With r²SCAN, we obtain for rock salt AlN (-2% uniaxial deformation along [110]) (remark: doubtful) a mean electron effective mass of 0.37 m_e.

Calculations on C10H7N3 in P-1 with rVV10 (remark: doubtful) yield a mean electron effective mass of 3.64 m_e.

With rVV10, we obtain for CH7Ga3O in P-1 ((010)-plane biaxial strain: -3.6%, cell clamped out of plane) (remark: doubtful) a mean electron effective mass of 1.13 m_e.

Calculations on pyrochlore La2Zr2O7 ((111) biaxial strain, ε = +1.2%) with HSE06 yield a mean electron effective mass of 0.84 m_e.

Calculations on cyclohexasulfur (S) with HLE17 yield a mean electron effective mass of 1.76 m_e.

With r2SCAN+D3(BJ), we obtain for W4S3Se5 in Pm (-0.8% biaxial strain in the (001) plane) (remark: doubtful) a mean electron effective mass of 0.48 m_e.

Calculations on Mg3Cd2ZnS6 in P-4m2 with LDA yield a mean electron effective mass of 0.20 m_e.

With GGA-PBEsol, we obtain for Na2BaSiSe4 in I-42m a mean electron effective mass of 0.43 m_e.